DFT results

At the RPBE level, a single Cu adatom on one pseudomorphic layer of Pt grown on Ru(0001) (remark: the same calculation in r2SCAN+rVV10 missed its lab check on metal adatoms; the added element's arrangement is assumed) shows an adsorption energy from the free atom (negative if bound) of -2.457 eV.
At the PBEsol level, scandium-doped wurtzite AlN (25% of cation sites) with dopants only in alternate basal planes (stress-free, Al36Sc12N48 cell) shows a static permittivity perpendicular to c (at fixed strain) of 9.72 and a static permittivity along c (at fixed strain) of 11.81.
At the B3LYP-D4/C-PCM level, the fourth transition state in the aqueous cleavage of the Si-N bond of Si(NHSiH3)2F-NHSiH3 (a cluster model of silicon nitride) by water (helped by H2SO4) (3 further explicit waters, etchant at 1 mol/L, its parts already together, associative path; at this point: 2 H transfers) shows a Si-N distance (bond to the leaving group) of 1.989 Å and a magnitude of the imaginary frequency of 413 cm-1.
According to r2SCAN+rVV10, the reaction thiophene → C4H3S* + H* (by C-H scission, on the surface's metal atoms) on bare TiN(100) (1.16 nm² cell) has a Bader charge of the reacting Ti atom at the transition state of 1.85 e, a Bader charge of the reacting C atom at the transition state of -0.37 e and a Bader charge of the reacting H atom at the transition state of -0.26 e.
According to r2SCAN-D4//ωB97X-D3(BJ), the gas-phase oxidative addition Ir(Me-amd)(CO)2 + H2 → IrH2(Me-amd)(CO)2 (Me-amd: N,N'-dimethylacetamidinate) (remark: the same calculation in ωB97M-V missed its lab check on activation energies) has an activation enthalpy at 298 K (from separated reactants, singlet path) of 72.2 kJ/mol.
According to HSE06 on r2SCAN geometries, an O atom (of a hydroxyl; neighbours Zn at 2.04 Å (which has 4 O), In at 2.17 Å (4 O), In at 2.35 Å (6 O); H at 1.004 Å; 1.0 Å from the defect) at an O vacancy holding two H (charge +2; as one H on metal and a hydroxyl; the missing O was bonded to 2 In and 2 Zn; nearest metals Zn at 2.0 Å, In at 2.1 Å, In at 2.6 Å, Zn at 3.0 Å and Zn at 3.0 Å) in amorphous In-Zn-O with In:Zn = 1:2 (remark: such values missed their lab check; a learned potential made the glass; the sign means little, as η is near 1) has a quadrupole coupling C_Q of ¹⁷O of 4.37 MHz and a field-gradient asymmetry η of 1.
According to r2SCAN + Boltzmann transport with a constant relaxation time, NbNiSi in Pnma (r2SCAN structure, axes b < a < c) (remark: this method missed its lab check on Hall coefficients for a constant mean free path; a component's sign depends on the scattering that is assumed) has an ordinary weak-field Hall coefficient at 295 K (negative if electron-like) (field along a) of -5.20 ×10⁻¹⁰ m³/C, an ordinary weak-field Hall coefficient at 295 K (negative if electron-like) (field along b) of -2.52 ×10⁻¹⁰ m³/C, an ordinary weak-field Hall coefficient at 295 K (negative if electron-like) (field along c) of -5.76 ×10⁻¹⁰ m³/C and an ordinary weak-field Hall coefficient at 295 K (negative if electron-like) (averaged over directions) of -4.50 ×10⁻¹⁰ m³/C.
According to ωB97M-V//ωB97X-D3(BJ), gaseous AsH (name: arsenic monohydride) has a change in the cation's energy on relaxing from the neutral's geometry of 0.00 eV and a change in the anion's energy on relaxing from the neutral's geometry of 0.00 eV.
At the ωB97M-V/SMD//B3LYP-D4 level, the first transition state in the aqueous cleavage of the Si-F bond of Si(OH)F2-F by water (helped by HF) (3 further explicit waters, etchant at 1 mol/L, associative path; at this point: Si-O forms) shows a Si-F Wiberg bond order (bond to the leaving group) of 0.58, an intrinsic atomic orbital charge on the central Si of 2.06 e, an intrinsic atomic orbital charge on the leaving F of -0.61 e and a Si-O Wiberg bond order (forming bond) of 0.25.
At the LAK on r2SCAN geometries level, a Ga atom (bonded to 4 O; 3.25 Å from the defect) at an O vacancy (charge 0; the missing O was bonded to 1 Ga and 2 Zn; nearest metals Ga at 1.5 Å, Zn at 1.6 Å, Zn at 1.7 Å, Zn at 3.2 Å and Ga at 3.3 Å) in amorphous phase of In-Ga-Zn-O with 1:1:2 cation stoichiometry (remark: such values missed their lab check; a learned potential made the glass) shows a quadrupole coupling C_Q of ⁷¹Ga of 13.3 MHz.
According to r2SCAN+rVV10, an F atom (bonded to Al of the surface) of intact adsorbed SF4 on a-Al<sub>2</sub>O<sub>3</sub> functionalized with OH at 7.2 groups/nm² (coverage 0.90 per nm²) (remark: one small patch, and a learned potential made the glass; the surface is metastable, as it has a lower form; partly dissociated, with a bond stretched by over 18%; at best metastable, as a reacted form is lower) has a bond length F-Al (to the surface) of 1.83 Å and a height above the adsorbate-free surface's top heavy atom of -0.2 Å.
According to LAK on r2SCAN geometries, an In atom (bonded to 5 O; 3.80 Å from the defect) at an O vacancy (charge 0; the missing O was bonded to 1 In and 3 Zn; nearest metals In at 1.5 Å, Zn at 1.7 Å, Zn at 2.4 Å, Zn at 2.4 Å and In at 3.4 Å) in amorphous In-Zn-O with In:Zn = 1:1 (remark: such values missed their lab check, which had only other elements; a learned potential made the glass) has a quadrupole coupling C_Q of ¹¹⁵In of -137 MHz.
At the HSE06 level, titanium-site silver in rutile (titanium(IV) oxide) (net spin 0 μB at charge +1 and 1 μB at charge 0) (remark: the same atoms are lower as another defect; depends on the cell's size; the host also self-traps holes; such barriers missed their lab check, and real ones can be far lower) shows a classical capture barrier from the configuration-coordinate curves (hole capture at charge 0) of 0.01 eV and a Marcus capture barrier (hole capture at charge 0) of 0.01 eV.
According to r2SCAN+rVV10, Y,W-codoped polar orthorhombic Hf<sub>0.5</sub>Zr<sub>0.5</sub>O<sub>2</sub> (Pca2₁) with 12.5% Y and 6.25% W on the cation sites (stress-free, one quasi-random Hf13Zr13Y4W2O64 cell, single domain, axis 1 the long one and 3 along the polarization as counted from fluorite) (remark: not checked against measurements) has an elastic constant C44 of 84 GPa, an elastic constant C55 of 77 GPa and an elastic constant C66 of 112 GPa.
According to ωB97M-V/SMD//B3LYP-D4, B-N bond breaking by H2O in the water-solvated B(OH)<sub>2</sub>-NHSiH<sub>3</sub> cluster model of SiBN (3 further explicit waters, in pure water, associative path) (remark: this method missed its lab check) has a Gibbs energy of the reactant complex relative to the separated reactants (25 °C) of 14.5 kJ/mol, a Gibbs energy of the first intermediate relative to the separated reactants (adduct, 25 °C) of 66.3 kJ/mol, a Gibbs energy of the second transition state relative to the separated reactants (3 H transfers, 25 °C) of 85.6 kJ/mol, a Gibbs energy of the second intermediate relative to the separated reactants (adduct, 25 °C) of 21.6 kJ/mol, a Gibbs energy of the third transition state relative to the separated reactants (B-N breaks, 25 °C) of 29.1 kJ/mol and a Gibbs energy of the product complex relative to the separated reactants (25 °C) of -3.2 kJ/mol.
According to r2SCAN+rVV10, GaN(0001) with every outermost Ga singly capped (OH:H<sub>2</sub>O = 3:1), after adsorptive uptake of 5.7 HCl nm⁻² (1.05 nm² cell) (remark: a rebuilt layer, which a real surface needn't reach; from a provisional projection; the polar slab has an unscreened field; the starting surface has a lower form) has a mean ICOHP of the intact back bonds to Ga before the modification (surface N bonded to 1 H of the added atoms) of -5.77 eV and a mean ICOHP of the intact back bonds to Ga after the modification (surface N bonded to 1 H of the added atoms) of -5.75 eV.
At the HSE06 + Boltzmann transport with a constant mean free path level, La<sub>2</sub>RhSi<sub>3</sub> in P6/mmm (r2SCAN structure) (remark: the same calculation in r2SCAN missed its lab check) shows an ordinary weak-field Hall coefficient at 295 K (negative if electron-like) (field along a) of -0.076 ×10⁻¹⁰ m³/C, an ordinary weak-field Hall coefficient at 295 K (negative if electron-like) (field along c) of 24.6 ×10⁻¹⁰ m³/C and an ordinary weak-field Hall coefficient at 295 K (negative if electron-like) (averaged over directions) of 8.15 ×10⁻¹⁰ m³/C.
According to r2SCAN+rVV10, the etch step (*O)Si(OH)3 + HF(g) → *OH + SiF(OH)3(g) (HF breaking the last Si-O back bond; once the site has reacted with 2 H2O) on (101) surface of α-cristobalite SiO<sub>2</sub> with a single-silanol density of 4.9 nm⁻² (1.63 nm² cell) has a zero-point correction to the activation barrier (from the adsorbed state) of -0.06 eV, a zero-point correction to the transition-state energy (relative to the separated reactants) of 0.04 eV, a zero-point correction to the adsorption energy before reaction of 0.1 eV and a zero-point correction to the reaction energy (from the separated reactants to the separated products) of -0.01 eV.
According to PBEsol, a stack of monoclinic HfO2(010) between TiN(001) electrodes with 3.7 more O per nm² (interface 2) (remark: one small model of the interface; the same calculation in HSE06 failed its lab check on electron barriers) has a hole barrier from the Fermi level to the oxide's VBM of 2.50 eV.
At the r2SCAN+rVV10 level, a gain peak (mostly the Si-H stretch of SiH bonded to two Ge and Si) in the infrared difference spectrum (after less before, reacting groups only, field normal to the surface, 20 cm-1 line width) of the step Si2H6(g) → Si2H5* + H* (at the two atoms of one dimer (bare Si and bare Si)) on clean Si0.25Ge0.75(001)-2×1 (2.5 nm² cell) (remark: not checked against measurements; this method's intensities are noisy on Si and Ge, and weak ones by twofold or more; the product may have lower forms) shows an infrared intensity gained (per cell, as that of one line of the same height) of 10 km/mol.
At the r²SCAN level, yttrium-doped wurtzite AlN (25% of cation sites) with dopants only in alternate basal planes (stress-free, Al36Y12N48 cell, single domain) (remark: not checked against measurements) shows a piezoelectric constant e33 of 1.39 C/m², a piezoelectric constant e31 of -0.50 C/m², a piezoelectric constant e15 of -0.49 C/m² and a piezoelectric constant e31,f of a clamped film of -1.07 C/m².
According to LAK on r2SCAN geometries, an O atom (bonded to 3 In and 1 Ga; 3.81 Å from the defect) at an O vacancy holding one H (charge -1; as H on metal; the missing O was bonded to 3 In; nearest metals In at 1.6 Å, In at 2.1 Å, In at 2.2 Å, Ga at 2.9 Å and Ga at 3.5 Å) in amorphous InGaZnO4 (cooled at 3 K/ps) (remark: such values missed their lab check; a learned potential made the glass; metals trap two of the electrons, and in HSE06 such forms are almost never as stable as charge +1) has a quadrupole coupling C_Q of ¹⁷O of 2.13 MHz.
At the optB88-vdW//rev-vdW-DF2 level, the dissociation of adsorbed AlHI into adsorbed AlH and I on the Al/Rh-terminated RhAl(110) surface (remark: the same calculation in rev-vdW-DF2 missed its lab check; a bond is so stretched that an adsorbate may be little more than its pieces) shows an activation barrier from the adsorbed reactant of 0.52 eV.
At the CCSD(T)//ωB97X-D3(BJ) level, the gas-phase dissociative electron attachment e⁻ + NEt3 → CH3CH2N(CH2)CH2CH3 + CH3⁻ (parent molecule: triethylamine) (remark: not checked against measurements) shows a thermochemical threshold energy at 0 K of 3.32 eV.